Computed values

formula & symmetry & case & theory & remark & result \\
\hline
amorphous ternary oxide containing indium and zinc in a mole ratio of 1 to 2 & - & O atom (bonded to 4 Zn; to 3 Zn without the defect; 3.98 Å from the defect) at interstitial H (charge -1; as a hydroxyl; nearest metals Zn at 2.4 Å, Zn at 2.5 Å, Zn at 2.5 Å, Zn at 2.5 Å and In at 3.1 Å) & r2SCAN & such values missed their lab check; a learned potential made the glass; it may ionize in a larger cell; metals trap two of the electrons, and in HSE06 such forms are almost never as stable as charge +1; includes a lasting rearrangement of the glass & ¹⁷O C_Q -1.93 MHz; quadrupolar asymmetry parameter ηQ 0.60 \\
indium substituting for silicon near the interface of amorphous SiO2 on amorphous InGaZnO4 & - & 0.3 Å into the amorphous SiO2 from interface 2, at a site bonded to 4 O & HSE06 & one site in one model & total spin magnetization in charge state 0 1 μ_B; shortest bond length of the In atom, to O, charge state 0 1.943 Å; net atomic charge on the In atom from IAO population analysis, charge state 0 1.31 e; largest atomic Hirshfeld spin population, on O, charge state 0 0.79 μ_B \\
amorphous ternary oxide containing gallium and zinc in a mole ratio of 5 to 1 & - & O atom (bonded to 3 Ga; 3.20 Å from the defect) at interstitial H (charge +1; as a hydroxyl; nearest metals Ga at 2.4 Å, Ga at 2.5 Å, Ga at 2.9 Å, Ga at 3.0 Å and Ga at 3.0 Å) & r2SCAN & not checked against measurements; a learned potential made the glass; without the cell's charged background, about 0.2 eV higher per unit of positive charge; with the core hole its sign may differ & ΔEB(O 1s, initial state) with respect to the pristine-film O average 0.67 eV; initial-state oxygen 1s core-electron binding energy minus that of the same atom without the defect 0.74 eV \\
Re(0001) clean surface & - & reaction N2H4 → NH2* + NH2* (dissociative adsorption), 1.05 nm² cell & r²SCAN+rVV10 & this method missed its lab check on barriers & activation energy with respect to the adsorbed reactant 0.39 eV; transition-state energy relative to the separated reactants -1.34 eV; barrier for the reverse reaction 2.47 eV \\
hafnium nitride & Fm-3m & Be_i migration & PBEsol on r²SCAN geometries & not checked against measurements & Em (3D) 1.42 eV; formation energy of the highest transition state for Be migration, referenced to bulk Be 6.59 eV; true interstitial energy above the ground-state configuration on a host lattice site 0.00 eV; direct interstitial hopping barrier (no intermediate substitutional configuration) 1.42 eV \\
amorphous ternary oxide containing indium and gallium in a mole ratio of 1 to 2 & - & Ga atom (bonded to 5 O; 3.71 Å from the defect) at an O vacancy (charge +2; the missing O was bonded to 2 In and 2 Ga; nearest metals In at 2.0 Å, Ga at 2.3 Å, Ga at 2.4 Å, In at 2.5 Å and In at 3.5 Å) & r2SCAN & not checked against measurements; a learned potential made the glass; without the cell's charged background, about 0.2 eV higher per unit of positive charge; with the core hole its sign may differ & ΔEB(Ga 1s, initial state) with respect to the pristine-film Ga average -0.34 eV; initial-state gallium 1s core-electron binding energy minus that of the same atom without the defect 0.16 eV \\
monoclinic zirconia & P2_1/c & Al-H pair (Al_Zr–H_i), charge -1, spin 1/2, about C1 symmetry, nucleus: Zr with 7 O at 2.05 to 2.30 Å, 5.79 Å from the atom with the most spin & HSE06 & hardly checked against measurements for such a metal; this charge is never the stable one; much of the isotropic part may be the PAW potential's error; the isotropic part is numerically unsure by about 3 MHz; the orbital term is left out, and may be large; the isotropic part lacks core polarization & ⁹¹Zr isotropic hyperfine coupling constant -6.06 MHz \\
rutile TiO2 & P42/mnm & F on O's site next to Mg on Ti's site, charge 0, spin 1/2, about C1 symmetry, nucleus: O with 3 Ti at 1.93 to 2.00 Å, 2.71 Å from the atom with the most spin, mean of 2 alike & PBEsol on HSE06 geometries & this charge is never the stable one & isotropic hyperfine interaction with the oxygen-17 nucleus -2.59 MHz; anisotropic ¹⁷O hyperfine coupling constant b (A∥ = a + 2b) -6.16 MHz; ¹⁷O quadrupolar coupling constant CQ 0.86 MHz; spin density integrated over the atom's Voronoi cell 0.038 electrons \\
*CH3CH2I → *CH2CH2I + *H on CO*-precovered Rh(111), 9.9 CO* nm⁻² & - & 1.01 nm² cell & harmonic transition-state theory on RPBE//rev-vdW-DF2 & the reactant is unbound in this method, so this means little & log₁₀ of the forward rate constant kf (s⁻¹) at 200 °C -7.6; log₁₀ of the forward rate constant kf (s⁻¹) at 300 °C -4.2; log₁₀ of the forward rate constant kf (s⁻¹) at 400 °C -1.8 \\
In-Ga-Zn oxide (amorphous, 1:1:2 metal atomic ratio) & - & O atom (bonded to 2 In, 1 Ga and 1 Zn; 2.40 Å from the defect) at an O vacancy holding two H (charge +2; as one H on metal and a hydroxyl; the missing O was bonded to 1 In, 1 Ga and 2 Zn; nearest metals Zn at 2.0 Å, Zn at 2.0 Å, In at 2.2 Å, Ga at 2.4 Å and Zn at 3.4 Å) & r2SCAN & such values missed their lab check; a learned potential made the glass & ¹⁷O C_Q 4.08 MHz; quadrupolar asymmetry parameter ηQ 0.12 \\
In-Ga-Zn oxide (amorphous, 5:1:3 metal atomic ratio) & - & O atom (bonded to 4 In; 2.70 Å from the defect) (the lower in coupling of 2 such) at an O vacancy holding one H (charge -1; as H on metal; the missing O was bonded to 4 In; nearest metals In at 1.8 Å, In at 1.9 Å, In at 2.1 Å, In at 2.8 Å and Ga at 3.7 Å) & r2SCAN & such values missed their lab check; a learned potential made the glass; it may ionize in a larger cell; metals trap two of the electrons, and in HSE06 such forms are almost never as stable as charge +1 & ¹⁷O C_Q -3.73 MHz; quadrupolar asymmetry parameter ηQ 0.45 \\
gas-phase abstraction Al(CH3CH(CH3)O)(CH3)2 + H → Al(CH3CH(CH3)O)(CH2)(CH3) + H2 & - & - & CCSD(T)//ωB97X-D3(BJ) & - & enthalpy of reaction at 298 K -23.0 kJ/mol \\
gas-phase reaction Rh(hfac)(CO) + CH3CH2I → Rh(C2H5)(hfac)I(CO) & - & hfac: hexafluoroacetylacetonate & ωB97M-V//ωB97X-D3(BJ) & - & κ_Eck at 100 °C for the highest-lying TS 1; κ_Eck at 200 °C for the highest-lying TS 1; κ_Eck at 300 °C for the highest-lying TS 1; κ_Eck at 400 °C for the highest-lying TS 1 \\
zinc-blende gallium antimonide & - & B_i migration, path: the lowest for long-range travel, charge +1 & r2SCAN & a rival form or path lies close; not checked against measurements & energy barrier to migration with the cell volume changed hydrostatically by -1.5% 0.808 eV; energy barrier to migration with the cell volume changed hydrostatically by +1.5% 0.703 eV; lowest migration barrier over all orientations under -2% biaxial strain in the (001) plane 0.741 eV; lowest migration barrier over all orientations under +2% biaxial strain in the (001) plane 0.621 eV; migration energy at -1% strain under uniaxial stress along [110], most favorable orientation 0.797 eV; migration energy at +1% strain under uniaxial stress along [110], most favorable orientation 0.737 eV \\
Br elimination from adsorbed SiBr3CH3 to adsorbed SiBr2CH3 on Si-terminated ZrSi2(021) (lattice axes c < a < b) & - & - & rev-vdW-DF2 & the saddle is mainly another motion than the bond's breaking & transition-state Si–Br bond length for the bond being broken 2.30 Å; TS imaginary mode frequency with a frozen slab (absolute value) 40 cm^-1; net Bader charge on the adsorbate in the activated complex -0.13 e; zero-point energy correction to the forward activation energy -0.01 eV \\
rhodium aluminide & Pm-3m & substitutional Sn impurity at the Rh site (SnRh) & r2SCAN & - & Sn Bader charge -0.70 e; local magnetic moment on Sn 0 μ_B; relaxation volume 12.0 Å³; d_min(Sn-Al) 2.72 Å; d_min(Sn-Rh) 2.96 Å \\
0.25 ML O(hcp)/Ru(0001)-(2×2) & - & C atom (bonded to 3 H and N; one of 8 alike) of intact adsorbed Ti(NMe2)4, coverage 0.99 per nm² & r²SCAN ΔSCF on r²SCAN+rVV10 geometries & not checked against measurements & core-level C 1s binding-energy shift (relative to C bonded to 3 H and N in gaseous Ti(NMe2)4, a mean over 8 such atoms, after adding the adsorbate-free surface's work function) -0.39 eV; initial-state part of the C 1s shift (relative to C bonded to 3 H and N in gaseous Ti(NMe2)4, a mean over 8 such atoms, after adding the adsorbate-free surface's work function) 1.89 eV; final-state (screening) part of the C 1s shift (relative to C bonded to 3 H and N in gaseous Ti(NMe2)4, a mean over 8 such atoms, after adding the adsorbate-free surface's work function) -2.28 eV \\
bare p(2x2) Si(100) slab with buckled Si–Si dimers & - & band of the rock of CH3 bonded to Si (mixed with the antisymmetric Si-C stretch of CH3 bonded to Si; the 3rd highest in wavenumber of 3 such; 2 modes per cell) at the reacting site after the step SiMe3Cl → SiMe3* + Cl*, 1.2 nm² cell & r²SCAN+rVV10 & the product may have lower forms & weight of the assigned motion in the band 75 % \\
wurtzite aluminum nitride & - & C-Mg pair (CN–MgAl), charge -1, spin 1/2, about C3v symmetry, nucleus: N with 4 Al at 1.88 to 1.92 Å, 2.94 Å from the atom with the most spin, mean of 3 alike & PBEsol on HSE06 geometries & - & ¹⁴N Fermi contact hyperfine constant 5.47 MHz; dipolar hyperfine coupling T of ¹⁴N (A∥ = A_iso + 2T) 2.40 MHz; ¹⁴N nuclear quadrupole coupling constant 0.09 MHz; spin density integrated over the atom's Voronoi cell 0.046 electrons \\
an O vacancy near the interface of SiO2 on the polar faces of 4H-SiC & - & 5.6 Å into the amorphous SiO2 from interface 2, the C face, (000-1), of 4H-SiC against SiO2, total charge 0, reaction: Si-Si + H2 → Si-H + H-Si & HISS & one path at one site in one model; not checked against measurements & activation barrier in the forward direction 2.59 eV; reverse energy barrier 3.23 eV; energy difference between final and initial states, E_f − Ei -0.64 eV \\
Si/Ti-terminated C54-TiSi2(131) with one Ti atom at 4.6 Å depth replaced by Ge & - & axes a < b < c & BEEF-vdW on rescaled rev-vdW-DF2 geometries & the same calculation in rev-vdW-DF2 missed its lab check on pure metals & substitution energy E_sub (Ge on the Ti site, elemental solid reference states) 4.05 eV \\
HfO2(001) (monoclinic, aminated, 3.8 bridging NH2 + 3.8 bridging OH per nm²) & - & C atom (bonded to 3 H and C; C-C 1.48 Å) of intact adsorbed acetylacetone (enol), coverage 0.95 per nm² & r²SCAN ΔSCF on r²SCAN+rVV10 geometries & not checked against measurements; the surface is metastable, as it has a lower form; at best metastable, as a reacted form is lower & C 1s BE shift from Hacac vapor (reference atom: C bonded to 3 H and C, heavy-neighbor distance 1.49 Å) -0.18 eV; initial-state part of the C 1s shift (relative to C bonded to 3 H and C in gaseous Hacac, 1.49 Å from its heavy neighbour) 0.72 eV; final-state (screening) part of the C 1s shift (relative to C bonded to 3 H and C in gaseous Hacac, 1.49 Å from its heavy neighbour) -0.90 eV \\
In-Ga-Zn oxide (amorphous, 3:1:1 metal atomic ratio) & - & O atom (bonded to 2 In and 1 Ga; to 3 In and 1 Ga without the defect; 3.18 Å from the defect) at interstitial H (charge +1; as a hydroxyl; nearest metals Zn at 2.3 Å, Zn at 2.5 Å, In at 2.6 Å, In at 2.8 Å and In at 2.8 Å) & r2SCAN & such values missed their lab check; a learned potential made the glass; includes a lasting rearrangement of the glass & ¹⁷O C_Q 4.64 MHz; quadrupolar asymmetry parameter ηQ 0.51 \\
amorphous ternary oxide containing indium and gallium in a mole ratio of 2 to 1 & - & In atom (bonded to 6 O at 2.06 to 2.30 Å), defect-free, quenched sample 3 & LAK on r²SCAN geometries & such values missed their lab check, which had only other elements; a learned potential made the glass & ¹¹⁵In C_Q -93 MHz \\